Simulation summary

Within rev-vdW-DF2, FeI3 (P63/mcm) (on the lattice of RuI3) is found to have a calculated E_g of 0.00 eV.
Within DFT-HSE06, TaIr3Al2 (P4/mmm) is found to have a calculated E_g of 0.00 eV.